DFT results

Task: estimate the r2SCAN-D4//ωB97X-D3(BJ) result for the gas-phase dissociative electron attachment e⁻ + n-C3F7OCF=CF2 → CF3CFCF2OCFCF2 + F⁻ (parent molecule: perfluoro(propyl vinyl ether)) (remark: not checked against measurements).
Answer: thermodynamic threshold (T = 0 K) 1.54 eV